First-principles data

At the SevenNet-0 (machine-learned potential) level, Bi4NO4Cl [#12] (remark: without LO-TO splitting) shows a highest-frequency Γ mode without LO–TO splitting of 480 cm-1. At the r2SCAN level, ScTaO4 (scandium tantalate) [#119] shows a m_e* of 0.51 m_0. According to LDA, a sheet of PtTe2 (platinum ditelluride) has an E_vac − E_VBM of 4.92 eV. According to PBE, GeSi3 [R3m] has a lattice constant a of 3.920 Å, a cell length c of 19.19 Å, a ρ_calc of 3.061 g/cm³, an avg. NN distance r_NN of 2.384 Å, a distance from silicon to the closest atom in its first coordination shell of 2.367 Å and a distance from Si to its farthest first-shell neighbor of 2.432 Å.